According to r²SCAN, TaSc4N5 (I4/m, tetragonal) has a line resistivity at 8 nm linewidth and 300 K (square cross-section, r2SCAN) of 35.3 μΩ cm. At the PBEsol level, Mn2As (P4/nmm, tetragonal) shows a phonon-limited resistivity along the most conductive direction at 300 K of 130.24 μΩ cm, a magnitude of the mean phonon-limited current spin polarization of 0.00 % and a phonon-limited current spin polarization P, maximized over direction of 0.00 %.